Computed values

Crystal & Symmetry & Case & Functional & Remark & ²⁹Si HFC Axx (principal value of smallest magnitude) [MHz] & Intermediate-magnitude principal value of the ²⁹Si hyperfine tensor [MHz] & ²⁹Si principal hyperfine coupling constant of largest magnitude [MHz] \\
\hline
diamond cubic Si & Fd-3m & Zn on Si's site next to interstitial Fe, charge -1, spin 3/2, about C3v symmetry, nucleus: Si with 4 Si at 2.35 to 2.39 Å and 1 Fe at 2.80 Å, 2.8 Å from the atom with the most spin, mean of 3 alike & HSE06 & the isotropic part lacks core polarization & -4.80 & -6.89 & -7.81 \\